First-principles data

We ran PBEsol on K substituting for Ba (KBa) in Au1 Ba1 Ge2 Pd1 (Cmme) (site fraction 1/6) and found that its ΔE_sub is 1.86 eV. When O substituting for N (ON) (next to 3 In and 3 Sc) in In1 N2 Sc1 (C2/c) (site fraction 1/16) is calculated with HSE06 (remark: doubtful: it includes the strain energy of another functional's geometry), the ΔE_sub is -1.71 eV. We ran PET-MAD-S 1.6 (machine-learned potential) on Au substituting for Bi (AuBi) in Bi1 Mg3 Rh3 (R-3m) (site fraction 1/4) and found that its ΔE_sub is 0.13 eV. When In substituting for Mg in BaMgPdZn (R3m) (1 in 8) is calculated with AM05 (remark: doubtful: it includes the strain energy of another functional's geometry), the ΔE_sub is -0.27 eV. We ran PBEsol on Ni substituting for Co (NiCo) in Co1 Mn1 Rh1 Si1 (F-43m) (site fraction 1/8) and found that its ΔE_sub is 0.33 eV. When In substituting for Cd (InCd) in Ca1 Cd1 K2 Sb2 (P-4m2) (site fraction 1/4) is calculated with HSE06 (remark: doubtful: it includes the strain energy of another functional's geometry), the ΔE_sub is 0.71 eV. We ran PET-OMAD-S (machine-learned potential) on Zn substituting for Ru (site 2 of 2) in 9R-BaRuO3 (R-3m) (1 in 6) and found that its ΔE_sub is -0.22 eV. When Pb substituting for Sb (4-fold site) in Sr2Ag4BiSb3 (P-4m2) (1 in 12) is calculated with PET-MAD-S 1.6 (machine-learned potential), the ΔE_sub is 0.15 eV. When Si substituting for Ga (SiGa) in Cu2 Ga1 In1 O4 (P-3m1) (site fraction 1/4) is calculated with r2SCAN, the ΔE_sub is 0.29 eV. We ran optB88-vdW on Sb substituting for Ge (SbGe) (site 5 of 6) in C1 Ge6 (C2/m) (site fraction 1/24) (remark: doubtful: it includes the strain energy of another functional's geometry) and found that its ΔE_sub is 0.81 eV. We ran r2SCAN on Ta substituting for vanadium (Ta_V) in Ga4 Mg1 V2 (I4/mmm) (site fraction 1/8) (remark: doubtful: the cells may be in different spin or electronic states, so their differences needn't come from the stated change) and found that its ΔE_sub is -1.15 eV. When Ag substituting for Mg (AgMg) (12-fold site) in Mg2 Rh1 (P-62m) (site fraction 1/18) is calculated with rVV10 (remark: doubtful: it includes the strain energy of another functional's geometry), the ΔE_sub is 0.66 eV. When La substituting for Sr (LaSr) in Ba5 Ca4 Sr4 (P-1) (site fraction 1/8) is calculated with r2SCAN+SOC (remark: doubtful: it includes the strain energy of another functional's geometry), the ΔE_sub is 0.51 eV. We ran r2SCAN on Sn substituting for Ga (SnGa) in Ga4 Pd8 Y1 (C2/m) (site fraction 1/8) and found that its ΔE_sub is 0.76 eV. When Hf substituting for La (HfLa) (next to 2 S, 1 Sn and 3 Te) in La6 S1 Sn2 Te3 (P-1) (site fraction 1/18) is calculated with PBEsol, the ΔE_sub is 2.76 eV. We ran PET-OMat-S (machine-learned potential) on Al substituting for Fe (AlFe) in Fe1 Ga2 Mn1 Pt4 (P4/mmm) (site fraction 1/4) and found that its ΔE_sub is -1.41 eV.